Computed values

Formula; Case; Method; Remark; log10 of the reactive uptake coefficient at 250 °C
W(110) (clean surface); reaction SiH3(NiPr2) → SiH2(NiPr2)* + H* (SiH3(NiPr2) = (diisopropylamino)silane), 1.13 nm² cell, gas at 10 Pa; transition-state theory on r2SCAN+rVV10; "this method missed its lab check on sticking probabilities; an upper limit; no saddle was found"; 0.0
O-covered TiN(111) (1 ML O in the sites the next N layer would occupy), 1/3 of the O carrying H; "reaction O-H* + HfCp(OMe)3 → O-Hf(C5H5)(OMe)2* + MeOH (with further changes of bonds; HfCp(OMe)3 = (cyclopentadienyl)trimethoxohafnium), 0.93 nm² cell, gas at 10 Pa"; transition-state theory on rev-vdW-DF2//r2SCAN+rVV10; "this method missed its lab check on sticking probabilities; an upper limit; no saddle was found"; 0.0